Calculations on aqueous-phase [MoO2(H3SiO4)2(OH)]− (trigonal bipyramidal, singlet, ligand bound by 2 O, protonated at O ×6; ligand, in any protonation state: silicate) with B3LYP-D4/C-PCM with no outer waters yield a harmonic frequency of the highest-energy normal mode of 3818 cm^-1.
With B3LYP-D4/C-PCM with no outer waters, we obtain for aqueous [Pt(C2H4NO2)(H2O)2]⁺ (square planar, singlet, ligand bound by 1 amine N and 1 carboxyl O; ligand, in any protonation state: glycinate) a harmonic frequency of the highest-energy normal mode of 3772 cm^-1.
With B3LYP-D4/C-PCM with no outer waters, we obtain for [VO2(H3PO4)(H2O)3]+ in water (distorted octahedral, singlet, ligand bound by 1 phosphoryl O, protonated at phosphoryl O ×3; ligand, in any protonation state: phosphate) a harmonic frequency of the highest-energy normal mode of 3821 cm^-1.
With B3LYP-D4/C-PCM with no outer waters, we obtain for aqueous [BiCl3(H2O)3] (octahedral, singlet) a harmonic frequency of the highest-energy normal mode of 3824 cm^-1.
With B3LYP-D4/C-PCM with no outer waters, we obtain for the aqueous [Ce(H2PO4)(OH)(H2O)6]²⁺ ion (dodecahedral, singlet, ligand bound by 1 phosphoryl O, protonated at phosphoryl O ×2; ligand, in any protonation state: phosphate) a harmonic frequency of the highest-energy normal mode of 3824 cm^-1.
Calculations on aqueous [Hf(C10H12N2O8)(H2O)2] (dodecahedral, singlet, ligand bound by 2 amine N and 4 carboxyl O; ligand, in any protonation state: ethylenediaminetetraacetate) with B3LYP-D4/C-PCM with no outer waters yield a harmonic frequency of the highest-energy normal mode of 3820 cm^-1.
Calculations on the aqueous [CoCl(H2O)5]²⁺ ion (octahedrally coordinated, singlet spin state) with B3LYP-D4/C-PCM with no outer waters yield a harmonic frequency of the highest-energy normal mode of 3773 cm^-1.
Calculations on aqueous-phase [CoCl3(OH)(H2O)2]− (octahedrally coordinated, singlet spin state) with B3LYP-D4/C-PCM with no outer waters (remark: a closed shell was kept, though an open one is lower) yield a harmonic frequency of the highest-energy normal mode of 3800 cm^-1.
Calculations on [TaCl2(OH)3(H2O)] in water (octahedrally coordinated, singlet spin state) with B3LYP-D4/C-PCM with no outer waters yield a harmonic frequency of the highest-energy normal mode of 3822 cm^-1.
With B3LYP-D4/C-PCM with no outer waters, we obtain for aqueous [TeO2F4]²⁻ (octahedral, singlet) a harmonic frequency of the highest-energy normal mode of 760 cm^-1.
Calculations on aqueous [ReOF5(H2O)] (pentagonal bipyramidal, singlet) with B3LYP-D4/C-PCM with no outer waters yield a harmonic frequency of the highest-energy normal mode of 3734 cm^-1.
Calculations on aqueous [Mg(H3SiO4)(H2O)5]⁺ (octahedral, singlet, ligand bound by 1 O, protonated at O ×3; ligand, in any protonation state: silicate) with B3LYP-D4/C-PCM with no outer waters yield a harmonic frequency of the highest-energy normal mode of 3841 cm^-1.